Calculated properties

| crystal | case | theory | remark | (+2/0) charge transition level above the a-Al₂O₃ VBM [eV] |
|---|---|---|---|---|
| an O vacancy near the interface of amorphous Al2O3 on amorphous SiO2 | 0.5 Å into the amorphous SiO2 from interface 1 | HISS | one site in one model; a lower state of another sort isn't counted; the same calculation in HSE06 missed its lab check | 2.76 |